r2SCAN gives tetragonal YFeSi (P4/nmm, tetragonal) a phonon cut-off frequency ν_max of 343 1/cm, a phonon band center of 202 1/cm, a TD derived from the average phonon frequency of 387 K, a widest gap in the phonon density of states of 8 1/cm, a zero-point energy of 37.5 meV per atom and a heat capacity per unit mass at constant volume and 298 K of 0.396 J/(g K).
r²SCAN+rVV10 predicts that tetragonal Ag6TaVS8 (P-4m2, tetragonal) has an average on-site harmonic force constant for silver of 69 N/m, an average on-site harmonic force constant for tantalum of 383 N/m, an average on-site harmonic force constant for vanadium of 298 N/m and an average on-site harmonic force constant for sulfur of 150 N/m.
r2SCAN gives monoclinic Fe2SeS3 (Pm, monoclinic) (at a temperature of 300 K) a cutoff frequency for 50% of the phonon heat transport in 100 nm grains of 155 1/cm and a cutoff frequency for 90% of the phonon heat transport in 100 nm grains of 272 1/cm.
r²SCAN+U and HSE06 gives monoclinic CsMnF4·2H2O (C2/c, monoclinic) a frequency of the highest polar LO mode of 3512 1/cm.